According to rev-vdW-DF2 on r2SCAN+rVV10 geometries, Zn adatom on a free-standing graphene monolayer with one missing C atom (remark: the same calculation in r2SCAN+rVV10 missed its lab check) has an adsorption energy at the most stable site, relative to the isolated atom (positive = bound) of 1.24 eV, a saddle-point energy for permeation relative to the free atom of 0.59 eV, an energy at the most stable site relative to an adatom on the pristine sheet of -1.11 eV and an energy of the penetration transition state referenced to the adatom on the pristine sheet of 0.72 eV.
At the LDA level, a (110) rs-MgO/rs-CaO SL (2 and 2 cation planes in turn, stress-free, space group Pmmn, pseudocubic axes a ≤ b, single domain at 0 K and fixed strain) (remark: not checked against measurements; r2SCAN+rVV10 misses the rise in permittivity seen in real (Be,Mg)O films) shows an average static permittivity ⟨εs⟩ of 20.0, an out-of-plane static dielectric constant of 12.1, a static dielectric constant ε0 in the a direction of 12.4, a static relative permittivity along the b axis of 12.4 and a static k value in the c direction of 35.0.